| formula | space group | case | theory | result |
|---|---|---|---|---|
| rock salt cesium fluoride | - | +3% biaxial strain in the (001) plane | DFT-PBE | strain-induced change in total energy 5.118 meV atom⁻¹; mean in-plane stress σ∥ (positive = tensile) 1.040 GPa |
| Nb3TaN4 | Pmm2, No. 25 | +4.5% biaxial strain in the (001) plane, other dimensions held | PET-OMat-S (machine-learned potential) | strain-induced change in total energy 102.2 meV atom⁻¹; mean in-plane stress σ∥ (positive = tensile) 29.42 GPa |
| Zn2HgCd5Se8 | P3m1, No. 156 | +2% uniaxial strain along [0001], other dimensions held | Stillinger-Weber (force field) | strain-induced change in total energy 3.087 meV atom⁻¹; uniaxial normal stress (compression negative) 1.863 GPa |
| GaIn3Se3S | - | 2D form, -1.2% biaxial strain in its plane | DFT-PBE | strain-induced change in total energy 2.728 meV atom⁻¹; mean normal membrane stress (tension positive) -0.900 N/m |
| ZnMgNa2As2 | P-4m2, No. 115 | +2% biaxial strain in the (001) plane, other dimensions held | DFT-PBEsol | strain-induced change in total energy 4.010 meV atom⁻¹; mean in-plane stress σ∥ (positive = tensile) 1.784 GPa |
| half-Heusler titanium cobalt antimonide | - | -1.2% uniaxial strain along [110] | LAK | strain-induced change in total energy 1.630 meV atom⁻¹; uniaxial normal stress (compression negative) -2.500 GPa |
| Pb8S2Se3Te3 | Pmm2 | +2% uniaxial strain along [001] | GFN1-xTB (tight binding) | strain-induced change in total energy 1.689 meV atom⁻¹; uniaxial normal stress (compression negative) 0.765 GPa |
| W4S7Se | P3m1, No. 156 | +2.4% biaxial strain in the (0001) plane, other dimensions held | r2SCAN+rVV10 | strain-induced change in total energy 19.31 meV atom⁻¹; mean in-plane stress σ∥ (positive = tensile) 6.676 GPa |
| GeSi3 | P3m1, No. 156 | +2.4% biaxial strain in the (0001) plane | PW91 | strain-induced change in total energy 14.89 meV atom⁻¹; mean in-plane stress σ∥ (positive = tensile) 4.489 GPa |
| H2CdO2 | P-3m1 | -1.6% biaxial strain in the (0001) plane | PET-OMAD-S+D3(BJ) (machine-learned potential) | strain-induced change in total energy 2.133 meV atom⁻¹; mean in-plane stress σ∥ (positive = tensile) -2.326 GPa |
| TaNbO5 | C2/m | -2.4% uniaxial strain along [010] | SevenNet-l3i5+D3(BJ) (machine-learned potential) | strain-induced change in total energy 9.338 meV atom⁻¹; uniaxial normal stress (compression negative) -7.030 GPa |
| tetragonal PbTiO3 | P4mm | -1.5% biaxial strain in the (110) plane, other dimensions held | DFT-PBEsol | strain-induced change in total energy 5.027 meV atom⁻¹; mean in-plane stress σ∥ (positive = tensile) -3.977 GPa |